Calculated properties

With r2SCAN, we obtain for AgPdY (space group Cmcm) an average Y Bader charge of 1.72 e, an average Pd Bader charge of -1.26 e and an average Ag Bader charge of -0.46 e.
Calculations on CaLaPd4Ga2 (space group P-6m2) with r2SCAN yield an average Ca Bader charge of 1.40 e, an average La Bader charge of 1.56 e, an average Pd Bader charge of -0.85 e and an average Ga Bader charge of 0.22 e.
With r2SCAN, we obtain for Bi2GdO4Cl (space group P4/mmm) an average Gd Bader charge of 2.21 e, an average Bi Bader charge of 1.89 e, an average O Bader charge of -1.30 e and an average Cl Bader charge of -0.78 e.
Calculations on Ac2LaRb3Te6 (space group C2/m) with r²SCAN+rVV10 yield an average Rb Bader charge of 0.79 e, an average La Bader charge of 1.78 e, an average Ac Bader charge of 1.92 e and an average Te Bader charge of -1.33 e.